formula  space group  system  method  remark  result
In6GaBi2  C2/m  -  DFT (PBEsol)  -  N(E) within ~0.2 eV of E$_{F}$ 0.418 states/eV per atom
Co3Cu3S8  R-3m  Fe substituting for Cu (6-fold site), 1 in 6  OFR2  doubtful: it includes the strain energy of another functional's geometry  substitution energy -1.17 eV
SrNiCu2Ga4  R-3m  Zn substituting for Ni, 1 in 4  r2SCAN meta-GGA  -  N(E) within ~0.4 eV of E$_{F}$ 0.314 states/eV per atom
TaMoS$_{2}$Se$_{2}$  -  S-site I (I$_\text{S}$) (next to 2 Mo and 1 Ta) in a sheet, 1 in every 12 substituted  r2SCAN+SOC  doubtful: it includes the strain energy of another functional's geometry  substitution energy 0.46 eV